{"compound": "bare Ru(0001) versus methylated amorphous SiO2 (a model of SiOCH), with 2.8 Si-CH3 and 1.4 OH per nm²", "system": "initial uptake of RuO4 after the inhibitor (dimethylamino)trimethylsilane (100 Pa; a full layer wherever it stays), precursor at 10 Pa", "method": "transition-state theory on optB88-vdW//r2SCAN+rVV10 (no better than guessing on published processes)", "remark": "r2SCAN+rVV10 missed its lab check on sticking probabilities; first steps on ideal surfaces, not a film's selectivity; one patch of a glass that a learned potential made; the slab may have a lower form; this approach missed its lab check on selectivity; uptake on Ru(0001) may be too high; uptake on SiOCH is rough", "log10 of the Ru(0001)/SiOCH uptake rate ratio at 150 °C": 11.8, "log10 of the Ru(0001)/SiOCH uptake rate ratio at 250 °C": 11.1}